{"formula": "KBa2SrPOTe", "sg": "Imm2", "xc": "r2SCAN+rVV10", "net magnetization [μB/atom]": 0.00}